Compound & Space group & Functional & Remark & Result \\
\hline
LaBi2O4At & P4/mmm & HSE & - & computed lowest direct bandgap 1.68 eV; computed SOC-corrected band gap 0.51 eV; computed direct gap E_g,dir with spin-orbit coupling included 0.51 eV \\
rubidium actinium niobium oxide RbAcNb2O7 & P4/mmm & HSE & - & computed lowest direct bandgap 3.33 eV; computed SOC-corrected band gap 2.99 eV; computed direct gap E_g,dir with spin-orbit coupling included 3.17 eV \\
cesium actinium tin sulfide CsAcSnS4 & P2_1/m & HSE & - & computed lowest direct bandgap 3.43 eV; computed SOC-corrected band gap 3.32 eV; computed direct gap E_g,dir with spin-orbit coupling included 3.42 eV \\
HgMn(SeCN)4 & I-4 & r²SCAN & - & computed lowest direct bandgap 2.61 eV; computed SOC-corrected band gap 2.41 eV \\
cesium europium manganese oxide CsEuMnO3 & Cmcm & HSE & - & computed lowest direct bandgap 1.66 eV \\
LiHCl2 & Cm & HSE & - & computed lowest direct bandgap 7.20 eV; computed SOC-corrected band gap 7.18 eV \\
KGdSiSe4 & P2_1 & r2SCAN+rVV10 & - & computed lowest direct bandgap 2.44 eV \\
silver chromium tantalum sulfide Ag2Cr3TaS8 & Pmna & HSE & - & computed lowest direct bandgap 0.94 eV; computed SOC-corrected band gap 0.93 eV \\
NbF4 & I4/mmm & r2SCAN+rVV10 & - & computed lowest direct bandgap 1.10 eV \\
sodium thallium holmium iodide Na2TlHoI6 & R3 & HSE & 4f levels left out & computed lowest direct bandgap 3.98 eV; computed SOC-corrected band gap 3.53 eV; computed direct gap E_g,dir with spin-orbit coupling included 3.65 eV \\
Cs2Ce2US6 & C2/m & HSE & - & computed lowest direct bandgap 2.67 eV \\
BaSb2F8 & C2/m & r2SCAN+rVV10 & - & computed lowest direct bandgap 5.39 eV; computed SOC-corrected band gap 4.79 eV \\